First-principles data

Task: estimate the DFT (PBEsol) result for TiIrCuIn (F-43m).
Answer: lowest q = 0 optical phonon frequency ν_opt (minus sign if imaginary) 100.3 cm^-1